Computed values

Within GGA-PBEsol, CoPdSbAs (Pmm2) is found to have a cell volume per atom of 16.7 Å^3/atom.

Ni₂Co₂SiGe₃ (Pm, monoclinic) (1 + 1 superlattice) was studied in r²SCAN, where its cell volume per atom equals 12.7 Å^3/atom.

Within GGA-PBEsol, GaAlBi2 (P3m1) is found to have a cell volume per atom of 31.8 Å^3/atom.

Within GGA-PBEsol, KLaHfTiO6 (Pm) (1 + 1 superlattice) is found to have a cell volume per atom of 12.8 Å^3/atom.

Zn₂AuNi (P4/mmm, tetragonal) was studied in GGA-PBE, where its cell volume per atom equals 14.1 Å^3/atom.

Within PET-OMAD-S (machine-learned potential), ScGaAlBP4 (P1) (2 + 2 superlattice) is found to have a cell volume per atom of 18.7 Å^3/atom.

Within LAK, γ-TiAl (P4/mmm) (1 + 1 superlattice) is found to have a cell volume per atom of 16.4 Å^3/atom.

CoPt (P4/mmm) (3 + 3 superlattice) was studied in PET-OMat-S (machine-learned potential), where its cell volume per atom equals 13.4 Å^3/atom.